{"compound": "Ga3Au", "space_group": "#38", "system": "+4.5% (001) biaxial strain, out-of-plane dimension fixed", "method": "DFT-PBEsol", "density of states within about 0.2 eV of the Fermi level [states/eV per atom]": 0.401, "mean in-plane stress, positive in tension [GPa]": 4.611}
{"compound": "Ge2Si2C", "space_group": "#160", "system": "-1% isotropic strain within the (0001) plane", "method": "DFT-PBEsol", "density of states within about 0.2 eV of the Fermi level [states/eV per atom]": 0.175, "mean in-plane stress, positive in tension [GPa]": -1.919}
{"compound": "CrTa4C5", "space_group": "#166", "method": "DFT-PBEsol", "density of states within about 0.2 eV of the Fermi level [states/eV per atom]": 0.360, "spin polarisation near the Fermi level [%]": 15.30, "largest spin moment on one atom [μB]": 1.733}
{"compound": "ZrNbCN", "space_group": "R3m", "system": "+2% biaxial strain in the (0001) plane, other dimensions held", "method": "DFT-PBEsol", "density of states within about 0.2 eV of the Fermi level [states/eV per atom]": 0.350, "mean Fermi velocity [10⁵ m/s]": 6.506, "mean in-plane stress, positive in tension [GPa]": 12.39}